| crystal | space group | theory | result |
|---|---|---|---|
| Br3IO2Y4 | Cm, #8 | r2SCAN+D3(BJ) | ρ 4.726 g cm⁻³; average nearest-neighbor distance 2.509 Å; a-axis lattice constant 20.36 Å; b lattice parameter 3.920 Å; length of lattice vector c 6.687 Å; cell angle beta (conventional cell) 96.64 degrees |
| Al3S6Y2 | C2, #5 | r2SCAN meta-GGA | ρ 3.332 g cm⁻³; average nearest-neighbor distance 2.468 Å; a-axis lattice constant 6.484 Å; b lattice parameter 10.86 Å; length of lattice vector c 6.682 Å; cell angle beta (conventional cell) 107.1 degrees |
| Ag2S2SiTe2Zn | Fmm2, #42 | HSE06 hybrid DFT | ρ 5.131 g cm⁻³; average nearest-neighbor distance 2.386 Å; a-axis lattice constant 7.871 Å; b lattice parameter 8.365 Å; length of lattice vector c 12.36 Å; mean nearest-neighbour (NN) distance of silver for a coordination number of 4 2.676 Å |
| Na6H2ClF3 | Cm | HSE06 hybrid DFT | ρ 2.189 g cm⁻³; average nearest-neighbor distance 2.365 Å; a-axis lattice constant 17.90 Å; b lattice parameter 3.461 Å; length of lattice vector c 6.035 Å; cell angle beta (conventional cell) 109.4 degrees |